* MgVCl6 (R-3): PBEsol (remark: without LO-TO splitting) highest Γ-point phonon frequency 334 cm-1
* TiCu2 (Fd-3m): PBEsol (remark: without LO-TO splitting) highest Γ-point phonon frequency 351 cm-1